Computed values

We ran r2SCAN molecular dynamics on one impact of a neutral 25 eV Ar atom on α-cristobalite SiO2(101) with 2.4 OSiMe3 and 2.4 OH per nm² (incident along the normal, on a line that passes 1.79 Å from H 0.4 Å above the top and 1.19 Å from H 0.1 Å below the top, slab at 0 K, at the moment of the greatest force on the projectile) (remark: the total energy wasn't well conserved; one trajectory, not a mean) and found that its projectile KE is 4.50 eV.